DFT results

Crystal	Space group	System	Method	Average volume per atom [Å³ per atom]
In3PAs2	I-4m2	-	PET-MAD-S 1.6 (machine-learned potential)	27.5
Al₃PAs₂	P3m1	+1.6% (0001) biaxial strain	GFN1-xTB (tight binding)	22.0